formula & space group & case & functional & energy relative to the unstrained structure [meV/atom] & mean in-plane normal stress in the tension-positive convention [GPa] \\
\hline
orthorhombic ScInSi$_{2}$O$_{7}$ & Imma & -1% equibiaxial strain in (001) & PET-MAD-S 1.6 (machine-learned potential) & 3.249 & -5.672 \\